At the r2SCAN level, CuCo4GaS8(110) surface [F-43m, #216] (half a plane of S termination above 2 Co, from the bulk band edges) shows an ionization energy of 5.93 eV.
According to HSE06, Mn4OF6(100) surface [P42/nmc, #137] (2 F termination above 2 Mn, from the bulk band edges) has an ionization energy of 6.10 eV.
According to HSE06, the (110) surface of Ag2CdSiTe2Se2 [C2] (ending in half a plane of Cd over Te, from the bulk band edges) has an ionization energy of 5.55 eV.
According to r2SCAN, ordered In0.5Al0.5P(101) surface [I-42d, #122] (half a plane of P termination above In, from the bulk band edges) has an ionization energy of 5.36 eV.
At the r²SCAN+rVV10 level, the (001) surface of Ag2MgTiSe4 [I-4] (ending in half a plane of AgMg over 2 Se, from the bulk band edges) shows an ionization energy of 6.55 eV.
At the HSE06 level, Zn3BeTe4(110) surface [I-42m, #121] (ZnBeTe2 termination above Te, from the bulk band edges) shows an ionization energy of 5.68 eV.
According to HSE06, Ca6Se5S(10-1) surface [C2/m, #12] (Ca6Se5S termination above Ca6Se5S, from the bulk band edges) has an ionization energy of 5.21 eV.
At the r2SCAN level, the (411) surface plane of Ga-1212 (Sr2YCu2GaO7) (O termination above O (out of Cu2O5) and Sr, from the bulk band edges) shows an ionization energy of 4.48 eV.